Computed values

DFT-PBEsol predicts that SrPtSi in P2₁3, #198 (at the r2SCAN equilibrium geometry) has a ballistic conductance per area (across the (001) plane) of 0.175 ×10¹⁵ S/m², a ballistic conductance per area (across the (110) plane) of 0.187 ×10¹⁵ S/m² and a ballistic conductance per area (across the (111) plane) of 0.194 ×10¹⁵ S/m².

r2SCAN+rVV10 predicts that the siloxane-bridged (0001) surface of α-quartz SiO₂, initially bare, after substitution of 2 Cl for each of 1.4 O atoms per nm² (surface area of 1.44 nm² per cell) (remark: a rebuilt layer, which a real surface needn't reach) has a shift of the vacuum level from the unmodified surface (against the potential deep in the slab) of 0.05 eV.